We ran HSE06-D3//r2SCAN+rVV10 on Sb(OEt)3 adsorbed on hydroxylated α-Al2O3(0001), with 15.3 bridging OH per nm² (undissociated, 0.73 molecules/nm²) (remark: not checked against measurements) and found that its E_ads (negative for stable adsorption) is -1.56 eV. When HN(CH3)2 on Si-terminated hexagonal MoSi2(10-11) is calculated with rev-vdW-DF2 (remark: this method missed its lab check), the adsorption energy (negative values indicate binding) is -1.27 eV and the formation energy referenced to gas-phase CH4, NH3 and H2 is 0.62 eV. We ran r2SCAN+rVV10 on Ti(OiPr)4 adsorbed on amorphous InGaZnO4 with 6.9 OH per nm² (undissociated, 0.43 molecules/nm²) (remark: not checked against measurements; partly dissociated, with a bond stretched by over 18%; one small patch, and a learned potential made the glass; the surface is metastable, as it has a lower form; a bond of the surface opens) and found that its E_ads (negative for stable adsorption) is -2.69 eV. We ran RPBE//rev-vdW-DF2 on CH3CHO/Cu(111) (remark: the same calculation in rev-vdW-DF2 missed its lab check) and found that its adsorption energy (negative values indicate binding) is 0.14 eV and its formation energy referenced to gas-phase CH4, H2O and H2 is 2.84 eV. We ran RPBE//rev-vdW-DF2 on WI4 adsorbed on Si-terminated tetragonal WSi2(112) (remark: the same calculation in rev-vdW-DF2 missed its lab check; the surface itself rearranges; some starts fell apart, so it may be short-lived) and found that its adsorption energy (negative values indicate binding) is -1.95 eV and its E_form (ref. W(s), HI(g), H2(g)) is -2.28 eV. We ran HSE06-D3//r2SCAN+rVV10 on CO adsorbed on AlN(0001), with NH2 on three in four of the top Al atoms and NH3 on the rest (coverage 1.00 per nm², intact) (remark: not checked against measurements; the slab has an unscreened polarization field) and found that its E_ads (negative for stable adsorption) is -0.15 eV. We ran r2SCAN+rVV10 on AlCl3(ads) on bare monoclinic-phase ZrO2(-111) (undissociated, 0.75 molecules/nm²) (remark: not checked against measurements; counts from the monomer, though the vapour can be largely dimers; at best metastable, as a reacted form is lower in r2SCAN+rVV10) and found that its E_ads (negative for stable adsorption) is -3.50 eV. When GaMe3 adsorbed on Co(0001), with a full layer of H in fcc hollows (undissociated, 1.19 molecules/nm²) is calculated with r2SCAN+rVV10 (remark: not checked against measurements), the E_ads (negative for stable adsorption) is -0.57 eV. We ran HSE06-D3//r2SCAN+rVV10 on (benzene)(1,3-cyclohexadiene)ruthenium adsorbed on amorphous SiO2 with 2.1 OSiMe3 and 2.1 OH per nm² (coverage 0.69 per nm², intact) (remark: not checked against measurements; one small patch, and a learned potential made the glass; the surface is metastable, as it has a lower form) and found that its E_ads (negative for stable adsorption) is -0.83 eV. When InMe3 adsorbed on amorphous HfO2 with 6.7 OH per nm² (undissociated, 0.84 molecules/nm²) is calculated with rev-vdW-DF2//r2SCAN+rVV10 (remark: not checked against measurements; one small patch, and a learned potential made the glass), the E_ads (negative for stable adsorption) is -0.93 eV. When SiH4 adsorbed on bare θ-TaN(0001), ending in Ta (coverage 1.12 per nm², intact) is calculated with RPBE (remark: the same calculation in r2SCAN+rVV10 missed its lab check; the surface is metastable, as it has a lower form; at best metastable, as a reacted form is lower in r2SCAN+rVV10), the E_ads (negative for stable adsorption) is -2.35 eV. When CH3F/Mo(321) is calculated with rev-vdW-DF2 (remark: this method missed its lab check), the adsorption energy (negative values indicate binding) is -0.49 eV and the formation energy referenced to gas-phase CH4, HF and H2 is 0.62 eV.